Computed values

Crystal & Symmetry & Theory & Result \\
\hline
orthorhombic Sc$_2$InIO$_8$ & Cmmm, no. 65 & HSE06 & calculated band gap 3.44 eV \\
tetragonal Pd$_4$Pt$_4$Zn & I4/mmm, no. 139 & r²SCAN & Re ε$_r$ at 633 nm wavelength -16; Im(ε) at 633 nm 21 \\
trigonal Zr$_2$Ni$_4$ZnAl & P-3m1, no. 164 & r²SCAN & λ$_{dip}$ (reflectance) 610 nm; reflectivity at the dip 45 % \\
orthorhombic Nb$_6$Mo$_5$Ru & Immm, no. 71 & r²SCAN & atomic volume 16.5 Å³ per atom \\